Calculated properties

Task: estimate the r2SCAN meta-GGA result for Na5ReN4 in Pmmn, orthorhombic.
Answer: electron effective mass 1.30 m_0

Task: estimate the r2SCAN+rVV10 result for Bi2InS4Cl in C2/m, monoclinic.
Answer: computed V(∂Eg^dir/∂V) 1.14 eV and bulk modulus B 43.0 GPa